First-principles data

formula	symmetry	theory	remark	result
tetragonal Hf$_{3}$Au$_{5}$	P4/mmm	MACE-MPA-0 (machine-learned potential)	-	elastic constant C$_{11}$ 152.4 GPa; elastic constant C$_{12}$ 160.2 GPa; elastic constant C$_{13}$ 125.8 GPa; elastic constant C$_{33}$ 223.5 GPa; elastic constant C$_{44}$ 54.31 GPa
trigonal ZrMo$_{2}$O$_{8}$ (zirconium molybdate)	P$\bar{3}$m1	rev-vdW-DF2	doubtful: two programs disagree under rev-vdW-DF2	elastic constant C$_{11}$ 102.2 GPa; elastic constant C$_{12}$ 68.66 GPa; elastic constant C$_{44}$ 7.40 GPa
FeTi2Si2	P4/mbm	MACE-MPA-0 (machine-learned potential)	-	elastic constant C$_{11}$ 163.8 GPa; elastic constant C$_{12}$ 192.6 GPa; elastic constant C$_{13}$ 129.5 GPa; elastic constant C$_{33}$ 228.3 GPa; elastic constant C$_{44}$ 112.5 GPa
MnRhPtAl	F-43m	PBEsol	doubtful: the cell is unstable against strain in DFT	elastic constant C$_{11}$ 172.4 GPa; elastic constant C$_{12}$ 226.8 GPa; elastic constant C$_{44}$ 118.7 GPa
Ru5Rh3Co4	P3m1	r²SCAN	doubtful	elastic constant C$_{11}$ 302.4 GPa; elastic constant C$_{12}$ 343.3 GPa; elastic constant C$_{13}$ 165.2 GPa; elastic constant C$_{33}$ 464.2 GPa; elastic constant C$_{44}$ 41.83 GPa
cubic MnRhNiGa	F$\bar{4}$3m	PBEsol	doubtful: the cell is unstable against strain in DFT	elastic constant C$_{11}$ 175.8 GPa; elastic constant C$_{12}$ 203.0 GPa; elastic constant C$_{44}$ 113.0 GPa
PdAuIn	R-3m	PBEsol	doubtful: the cell is unstable against strain in DFT	elastic constant C$_{11}$ 133.1 GPa; elastic constant C$_{12}$ 138.6 GPa; elastic constant C$_{13}$ 83.17 GPa; elastic constant C$_{33}$ 126.0 GPa; elastic constant C$_{44}$ 6.56 GPa
Pb8Te	I4/mmm	PET-MAD-S 1.6 (machine-learned potential)	-	elastic constant C$_{11}$ 48.62 GPa; elastic constant C$_{12}$ 37.51 GPa; elastic constant C$_{13}$ 43.87 GPa; elastic constant C$_{33}$ 43.54 GPa; elastic constant C$_{44}$ 6.86 GPa
tetragonal Sc$_{2}$PdCu$_{2}$	P4/mbm	PET-OMat-S (machine-learned potential)	doubtful: the cell is unstable against strain in DFT	elastic constant C$_{11}$ 82.97 GPa; elastic constant C$_{12}$ 147.7 GPa; elastic constant C$_{13}$ 78.28 GPa; elastic constant C$_{33}$ 119.0 GPa; elastic constant C$_{44}$ 36.86 GPa
hexagonal Sr$_{3}$PdSn$_{3}$Bi$_{2}$	P$\bar{6}$2m	MACE-MPA-0 (machine-learned potential)	-	elastic constant C$_{11}$ 48.08 GPa; elastic constant C$_{12}$ 49.87 GPa; elastic constant C$_{13}$ 21.44 GPa; elastic constant C$_{33}$ 64.60 GPa; elastic constant C$_{44}$ 14.14 GPa
tetragonal In$_{8}$Al	I4/mmm	PET-MAD-S 1.6 (machine-learned potential)	-	elastic constant C$_{11}$ 41.67 GPa; elastic constant C$_{12}$ 38.49 GPa; elastic constant C$_{13}$ 36.08 GPa; elastic constant C$_{33}$ 49.33 GPa; elastic constant C$_{44}$ 3.40 GPa
cubic Cu$_{3}$CaYS$_{4}$	P$\bar{4}$3m	PET-OMAD-S (machine-learned potential)	-	elastic constant C$_{11}$ 98.65 GPa; elastic constant C$_{12}$ 54.19 GPa; elastic constant C$_{44}$ -2.33 GPa; maximum phonon frequency at Γ (simulation cell) 444.7 1/cm